Calculated properties

Calculations on MoCrSi₂ (P2₁) ((100) biaxial strain, ε = +1.6%) with CHGNet 0.3.0 (machine-learned potential) yield a volume of 14 Å³/atom.

With DFT-PBEsol, we obtain for TiHfCN (I-4m2) an energy of formation of -1.5 eV/atom.